Simulation summary

transition-state theory on HSE06-D3(BJ)//r2SCAN+rVV10 (no better than guessing on published processes) gives the initial uptake of SiHCl3 with no inhibitor on Si(110), with one H on each top Si atom versus amorphous SiO2 with 4.1 OH per nm² (precursor at 10 Pa) (remark: r2SCAN+rVV10 missed its lab check on sticking probabilities; first steps on ideal surfaces, not a film's selectivity; one patch of a glass that a learned potential made; the limits are for a further step that takes 1 s or no time; the slab has a lower form; this approach missed its lab check on selectivity) a lower limit of log10 of the uptake rate on H-terminated Si(110) over that on SiO2 (400 °C) of -12.9, a lower limit of log10 of the uptake rate on H-terminated Si(110) over that on SiO2 (500 °C) of -11.0, a lower limit of log10 of the uptake rate on H-terminated Si(110) over that on SiO2 (600 °C) of -9.5, a upper limit of log10 of the uptake rate on H-terminated Si(110) over that on SiO2 (400 °C) of -8.6, a upper limit of log10 of the uptake rate on H-terminated Si(110) over that on SiO2 (500 °C) of -7.2 and a upper limit of log10 of the uptake rate on H-terminated Si(110) over that on SiO2 (600 °C) of -6.2.